| Formula | Space group | Method | Result | measured |
|---|---|---|---|---|
| uranyl difluoride | R-3m | r2SCAN+rVV10 | shear modulus G 25.8 GPa; elastic modulus (E) 64.6 GPa; Poisson's ratio ν 0.25; density ρ 6.67 g cm⁻³; bulk modulus B 17.0 GPa; universal anisotropy index (5G_V/G_R + K_V/K_R − 6) 7.0 | density 6.37 g/cm³ |
| Sc4Rh2InGa | R-3m | r2SCAN | real permittivity ε′ at 633 nm 1.2; imaginary dielectric function ε_2(633 nm) 6.1 | - |